{"compound": "polar o-HfO2 co-doped with cation-site Sc (3.12%) and anion-site F (1.56%)", "system": "stress-free, one quasi-random Hf31ScO63F cell, uniform polarization reversal through the tetragonal structure", "method": "HSE06 on r2SCAN+rVV10 geometries", "remark": "not checked against measurements", "polarisation switching barrier [meV per formula unit]": 81.1}
{"compound": "wurtzite Al0.83Sc0.17N containing 2.08 at.% lutetium relative to total cations", "system": "stress-free, one quasi-random Al39Sc8LuN48 cell, uniform polarization reversal through the layered hexagonal structure", "method": "r2SCAN+rVV10", "remark": "not checked against measurements", "polarisation switching barrier [meV per formula unit]": 148.2, "ΔE between final and initial polarization states, E_final − E_initial, with dopants kept on their original sites [meV per formula unit]": 1.3, "P_sp (half the switching charge along c) [μC/cm²]": 122.8}
{"compound": "La-substituted polar orthorhombic Hf0.5Zr0.5O2 with La on 6.25% of cation sites and 1.56% of the O sites vacant to compensate it", "system": "(001) film at 0% biaxial strain, one quasi-random Hf15Zr15La2O63 cell, uniform polarization reversal with oxygen crossing the cation planes, through Pbcm", "method": "GGA-PBEsol", "remark": "not checked against measurements", "polarisation switching barrier [meV per formula unit]": 141.0, "ΔE between final and initial polarization states, E_final − E_initial, with dopants kept on their original sites [meV per formula unit]": 5.0, "P_sp (half the switching charge along c) [μC/cm²]": 65.9}
{"compound": "Y/Nb co-substituted Pca2₁ ZrO2 (Y on 6.25% of cation sites, Nb on 6.25% of cation sites)", "system": "(001) film at 0% biaxial strain, one quasi-random Zr28Y2Nb2O64 cell, lowest unconstrained path found for polarization reversal in 32 formula units", "method": "GGA-PBEsol", "remark": "not checked against measurements", "polarisation switching barrier [meV per formula unit]": 29.0}
{"compound": "Pca2_1 ZrO2:Mo with 6.25% Mo and 3.12% charge-compensating vacancies, both on the cation sublattice", "system": "stress-free, one quasi-random Zr29Mo2O64 cell, lowest unconstrained path found for polarization reversal in 32 formula units", "method": "r2SCAN+rVV10", "remark": "not checked against measurements", "polarisation switching barrier [meV per formula unit]": 21.7}
{"compound": "polar o-HfO2 with 6.25% of the cations replaced by Ce", "system": "(111) film at +1% biaxial strain, one quasi-random Hf30Ce2O64 cell, uniform polarization reversal with oxygen crossing the cation planes, through Pbcm", "method": "DFT-LDA", "remark": "not checked against measurements", "polarisation switching barrier [meV per formula unit]": 172.3, "ΔE between final and initial polarization states, E_final − E_initial, with dopants kept on their original sites [meV per formula unit]": -3.2, "P_sp (half the switching charge along c) [μC/cm²]": 70.3}
{"compound": "In/Ta co-substituted Pca2₁ ZrO2 (In on 3.12% of cation sites, Ta on 3.12% of cation sites)", "system": "stress-free, one quasi-random Zr30InTaO64 cell, uniform polarization reversal through the tetragonal structure", "method": "r2SCAN+rVV10", "remark": "not checked against measurements", "polarisation switching barrier [meV per formula unit]": 41.9, "ΔE between final and initial polarization states, E_final − E_initial, with dopants kept on their original sites [meV per formula unit]": -0.8, "P_sp (half the switching charge along c) [μC/cm²]": 53.5}
{"compound": "polar o-HfO2 with 12.5% of the cations replaced by Te", "system": "stress-free, one quasi-random Hf28Te4O64 cell, lowest unconstrained path found for polarization reversal in 32 formula units", "method": "DFT-LDA", "remark": "not checked against measurements", "polarisation switching barrier [meV per formula unit]": 61.0}
{"compound": "wurtzite Al0.67Sc0.33N with Gd on 8.33% of the cation sites", "system": "stress-free, one quasi-random Al28Sc16Gd4N48 cell, uniform polarization reversal through the layered hexagonal structure", "method": "GGA-PBEsol", "remark": "not checked against measurements", "polarisation switching barrier [meV per formula unit]": 72.6, "ΔE between final and initial polarization states, E_final − E_initial, with dopants kept on their original sites [meV per formula unit]": 4.7}
{"compound": "polar o-Hf0.5Zr0.5O2 with 18.8% of the cations replaced by Ce", "system": "stress-free, one quasi-random Hf13Zr13Ce6O64 cell, lowest unconstrained path found for polarization reversal in 32 formula units", "method": "HSE06 on r2SCAN+rVV10 geometries", "remark": "not checked against measurements", "polarisation switching barrier [meV per formula unit]": 20.0}
{"compound": "wurtzite Al0.75Sc0.25N containing 4.17 at.% boron relative to total cations", "system": "stress-free, one quasi-random Al34Sc12B2N48 cell, lowest unconstrained path found for polarization reversal in 48 formula units", "method": "r²SCAN", "remark": "not checked against measurements", "polarisation switching barrier [meV per formula unit]": 59.7}
{"compound": "zinc- and vanadium-codoped wurtzite AlN, with 25% and 12.5% of cation sites occupied, respectively", "system": "stress-free, one quasi-random Al30Zn12V6N48 cell, uniform polarization reversal through the layered hexagonal structure", "method": "r²SCAN", "remark": "not checked against measurements", "polarisation switching barrier [meV per formula unit]": 193.1, "ΔE between final and initial polarization states, E_final − E_initial, with dopants kept on their original sites [meV per formula unit]": -4.2, "P_sp (half the switching charge along c) [μC/cm²]": 132.8}
{"compound": "polar o-ZrO2 with 18.8% of the cations replaced by Sn", "system": "stress-free, one quasi-random Zr26Sn6O64 cell, uniform polarization reversal through the tetragonal structure", "method": "r²SCAN", "remark": "not checked against measurements", "polarisation switching barrier [meV per formula unit]": 36.9, "ΔE between final and initial polarization states, E_final − E_initial, with dopants kept on their original sites [meV per formula unit]": 1.6, "P_sp (half the switching charge along c) [μC/cm²]": 38.6}
{"compound": "Bi-substituted polar orthorhombic Hf0.5Zr0.5O2 with Bi on 12.5% of cation sites and 3.12% of the O sites vacant to compensate it", "system": "stress-free, one quasi-random Hf14Zr14Bi4O62 cell, lowest unconstrained path found for polarization reversal in 32 formula units", "method": "r2SCAN+rVV10", "remark": "not checked against measurements", "polarisation switching barrier [meV per formula unit]": 26.1}
{"compound": "wurtzite Al0.67Sc0.33N containing 8.33 at.% yttrium relative to total cations", "system": "stress-free, one quasi-random Al28Sc16Y4N48 cell, lowest unconstrained path found for polarization reversal in 48 formula units", "method": "DFT-LDA", "remark": "not checked against measurements", "polarisation switching barrier [meV per formula unit]": 52.9}
{"compound": "Sc/Ta co-substituted Pca2₁ HfO2 (Sc on 6.25% of cation sites, Ta on 6.25% of cation sites)", "system": "stress-free, one quasi-random Hf28Sc2Ta2O64 cell, uniform polarization reversal with oxygen crossing the cation planes, through Pbcm", "method": "DFT-LDA", "remark": "not checked against measurements", "polarisation switching barrier [meV per formula unit]": 159.3, "ΔE between final and initial polarization states, E_final − E_initial, with dopants kept on their original sites [meV per formula unit]": 0.5, "P_sp (half the switching charge along c) [μC/cm²]": 67.5}